First-principles data

Ia-3 phase of In2O3 with silicon incorporated at 3.12% of its indium sites (9.5×10²⁰ dopants per cm³), neutral dopant in a periodic supercell, site coordinated by 6 O, undoped r2SCAN lattice parameters, site symmetry -3, without SOC / TASK on r²SCAN geometries (remark: not checked against measurements; another form is close in energy, and other methods may prefer it) / EF − EC (undoped host with the same number of electrons in jellium) 1.119 eV
ZnO:Ge (P6₃mc) with [Ge] = 8.8×10²⁰ cm⁻³ (2.08% of Zn sites), neutral dopants in a periodic supercell, undoped r2SCAN lattice parameters, without SOC / TASK on r²SCAN geometries (remark: not checked against measurements) / rigid-band EF − E_CBM of the pure host at equal electron concentration 1.400 eV / rigid-band density of states at the Fermi level of the undoped host at the same electron concentration 2.5e+21 per eV per cm³
InGaZnO4 (space group R3m) with 6.25% Lu substitution on the Zn sublattice (7.7×10²⁰ cm⁻³), crystal with separate Ga and Zn layers, neutral dopants in a periodic supercell, undoped r2SCAN lattice parameters, without SOC / r2SCAN (remark: not checked against measurements) / EF − EC 0.988 eV
monoclinic β-Ga2O3 (C2/m) with 2.5% of the Ga atoms replaced by Sn (9.5×10²⁰ cm⁻³), charge-neutral periodic doping, site bonded to 6 oxygen atoms, cell fixed to the undoped r2SCAN lattice, no spin-orbit interaction / r2SCAN (remark: not checked against measurements) / EF − EC 1.034 eV
Ti-doped ZnO (P63mc, 2.78% of Zn sites substituted, 1.2×10²¹ cm⁻³), neutral dopants in a periodic supercell, undoped r2SCAN lattice parameters, without SOC / HSE06 on r²SCAN geometries (remark: not checked against measurements) / EF − EC 1.672 eV
SnO2 (P42/mnm) with Mo on 6.25% of the Sn sites (1.7×10²¹ cm⁻³), periodic array of neutral dopants, at the undoped r2SCAN lattice, no spin-orbit coupling / r2SCAN (remark: not checked against measurements; dopant states pin the Fermi level, so the carrier count is an estimate) / EF − EC 0.198 eV
B-doped ZnO (P63mc, 6.25% of Zn sites substituted, 2.6×10²¹ cm⁻³), neutral dopants in a periodic supercell, undoped r2SCAN lattice parameters, without SOC / HSE06 on r²SCAN geometries (remark: not checked against measurements; the Fermi level is uncertain) / EF − EC 1.615 eV
4H-SiC (P63mc) with P on 0.781% of the Si sites (3.8×10²⁰ cm⁻³), periodic array of neutral dopants, site beside 4 C (quasi-cubic), at the undoped r2SCAN lattice, site symmetry 3m, no spin-orbit coupling / r2SCAN (remark: not checked against measurements; another form is close in energy, and other methods may prefer it) / EF − EC (undoped host with the same number of electrons in jellium) 0.212 eV
InP (F-43m) with a substitutional sulfur concentration of 1.2×10²¹ cm⁻³ (6.25% of the phosphorus sublattice), without spin-orbit coupling, r2SCAN+rVV10 cell size and shape kept as before doping, periodically spaced neutral dopants / HSE06 on r²SCAN geometries (remark: not checked against measurements; the sampled k-points may miss some valleys) / EF − EC 1.098 eV
4H-SiC (P63mc) with As on 1.56% of the Si sites (7.6×10²⁰ cm⁻³), periodic array of neutral dopants, site beside 4 C (quasi-cubic), at the undoped r2SCAN lattice, site symmetry 3m, no spin-orbit coupling / TASK on r²SCAN geometries (remark: not checked against measurements; another form is close in energy, and other methods may prefer it) / EF − EC 0.313 eV
Bi-doped 3C-SiC (F-43m) with 3.12% of the Si sites substituted (1.5×10²¹ cm⁻³), neutral dopants in a periodic supercell, undoped r2SCAN lattice parameters, without SOC / LAK on r²SCAN geometries (remark: not checked against measurements) / EF − EC 0.608 eV
InGaZnO4 (space group R3m) with 6.25% Ti substitution on the Ga sublattice (7.7×10²⁰ cm⁻³), crystal with separate Ga and Zn layers, neutral dopants in a periodic supercell, undoped r2SCAN lattice parameters, without SOC / TASK on r²SCAN geometries (remark: not checked against measurements; dopant states pin the Fermi level, so the carrier count is an estimate) / rigid-band EF − E_CBM of the pure host at equal electron concentration 0.857 eV / rigid-band density of states at the Fermi level of the undoped host at the same electron concentration 1.4e+21 per eV per cm³
InAs (F-43m) with a substitutional selenium concentration of 1.1×10²¹ cm⁻³ (6.25% of the arsenic sublattice), without spin-orbit coupling, r2SCAN+rVV10 cell size and shape kept as before doping, periodically spaced neutral dopants / LAK on r²SCAN geometries (remark: not checked against measurements; the sampled k-points may miss some valleys) / EF − EC (undoped host with the same number of electrons in jellium) 1.318 eV
SiGe (F-43m) with Sb on 1.56% of the Ge sites (3.7×10²⁰ cm⁻³), ordered alloy, periodic array of neutral dopants, at the undoped r2SCAN lattice, no spin-orbit coupling / r2SCAN (remark: not checked against measurements) / EF − EC (undoped host with the same number of electrons in jellium) 0.150 eV
Si:As (Fd-3m, [As] = 2.3×10²⁰ cm⁻³, 0.463% of Si sites), neutral dopants in a periodic supercell, undoped r2SCAN lattice parameters, without SOC / r2SCAN (remark: not checked against measurements) / EF − EC 0.120 eV
P-substituted 3C-SiC (F-43m, 1.56% of the C sublattice, dopant concentration 7.6×10²⁰ cm⁻³), neutral dopants in a periodic supercell, undoped r2SCAN lattice parameters, without SOC / r2SCAN (remark: not checked against measurements) / rigid-band EF − E_CBM of the pure host at equal electron concentration 0.421 eV / rigid-band density of states at the Fermi level of the undoped host at the same electron concentration 2.9e+21 per eV per cm³
Si:Bi (Fd-3m, [Bi] = 3.9×10²⁰ cm⁻³, 0.781% of Si sites), neutral dopants in a periodic supercell, undoped r2SCAN lattice parameters, without SOC / r2SCAN (remark: not checked against measurements) / EF − EC 0.156 eV
heavily doped InGaZnO4 (R3m) in which 1.4×10²¹ zirconium atoms per cm³ replace 11.1% of the zinc atoms, crystal with separate Ga and Zn layers, neutral dopants in a periodic supercell, undoped r2SCAN lattice parameters, without SOC / TASK on r²SCAN geometries (remark: not checked against measurements) / rigid-band EF − E_CBM of the pure host at equal electron concentration 1.793 eV / rigid-band density of states at the Fermi level of the undoped host at the same electron concentration 3.1e+21 per eV per cm³
InP (F-43m) with a substitutional tellurium concentration of 1.2×10²¹ cm⁻³ (6.25% of the phosphorus sublattice), without spin-orbit coupling, r2SCAN+rVV10 cell size and shape kept as before doping, periodically spaced neutral dopants / r2SCAN (remark: not checked against measurements; the sampled k-points may miss some valleys) / EF − EC 1.001 eV
Se-substituted InP (F-43m, 3.7% Se occupancy on the P site, 7.3×10²⁰ cm⁻³), without spin-orbit coupling, r2SCAN+rVV10 cell size and shape kept as before doping, periodically spaced neutral dopants / HSE06 on r²SCAN geometries (remark: not checked against measurements; the sampled k-points may miss some valleys) / EF − EC (undoped host with the same number of electrons in jellium) 1.020 eV
InP (F-43m) with a substitutional silicon concentration of 1.2×10²¹ cm⁻³ (6.25% of the indium sublattice), without spin-orbit coupling, r2SCAN+rVV10 cell size and shape kept as before doping, periodically spaced neutral dopants / TASK on r²SCAN geometries (remark: not checked against measurements; the sampled k-points may miss some valleys) / EF − EC (undoped host with the same number of electrons in jellium) 0.865 eV
As-doped 4H-SiC (P6₃mc, 0.781% of Si sites substituted, 3.8×10²⁰ cm⁻³), neutral impurity under periodic boundary conditions, cubic-like (k) site surrounded by 4 C, site-symmetry group 3m, cell held at the undoped r2SCAN lattice, without spin-orbit coupling / TASK on r²SCAN geometries (remark: not checked against measurements; another form is close in energy, and other methods may prefer it) / rigid-band EF − E_CBM of the pure host at equal electron concentration 0.245 eV / rigid-band density of states at the Fermi level of the undoped host at the same electron concentration 3e+21 per eV per cm³
ZnO (P63mc) with F on 2.08% of the O sites (8.8×10²⁰ cm⁻³), periodic array of neutral dopants, at the undoped r2SCAN lattice, no spin-orbit coupling / r2SCAN (remark: not checked against measurements) / EF − EC (undoped host with the same number of electrons in jellium) 1.064 eV
Si3Ge in the P-4m2 structure with 6.25% substitution of Ge by As (7.5×10²⁰ cm⁻³), ordered alloy, periodically repeated neutral dopants, lattice constants fixed at the undoped r2SCAN values, no SOC / LAK on r²SCAN geometries (remark: not checked against measurements; the sampled k-points may miss some valleys) / EF − EC (undoped host with the same number of electrons in jellium) 0.359 eV